Ni<sub>3</sub>Si (space group #221), V_Ni–Br complex, Br coordination: 11 Ni + 1 Si, one Si atom shifted from Si site to Ni site by PBEsol on rescaled r²SCAN geometries (remark: not checked against measurements; the small cell strains the interstitial, raising its energy) → E<sub>b</sub> of interstitial Br to the vacancy (no ZPE, E<sub>b</sub> > 0 for attraction) 4.68 eV, Br–vacancy binding energy (relative to interstitial Br, positive for attraction, with r2SCAN ZPE correction) 4.69 eV